Computed values

monoclinic Tl₂H₄AsPO₈ [C2] by HSE06+BSE → binding energy of the lowest direct exciton 1.464 eV, energy of the lowest bright exciton 4.228 eV, refractive index at 589 nm with excitons 1.936
C7H10O5 [P1], at 4 GPa by HSE06+BSE → binding energy of the lowest direct exciton 3.266 eV, energy of the lowest bright exciton 5.069 eV, refractive index at 589 nm with excitons 1.751
Föppl-structure lithium peroxide, -1.5% biaxial strain in the (10-10) plane by G0W0+BSE → binding energy of the lowest direct exciton 2.554 eV, refractive index at 589 nm with excitons 1.611
trigonal MnRaSeO₆ [P312], at 6 GPa by HSE06+BSE → binding energy of the lowest direct exciton 1.593 eV